Ta-Mo-Mn-Ru compound TaMo5Mn2Ru4 (I4mm) | HISS (remark: doubtful: it includes the strain energy of another functional's geometry) | energy of mixing from Ta3MnRu2 and Mo3MnRu2 in the P4/mmm structure: 326.8 meV/atom
TaMo2MnRu2 (I4/mmm) | r²SCAN+rVV10 (remark: doubtful: it includes the strain energy of another functional's geometry) | energy of mixing from Ta3MnRu2 and Mo3MnRu2 in the P4/mmm structure: 98.34 meV/atom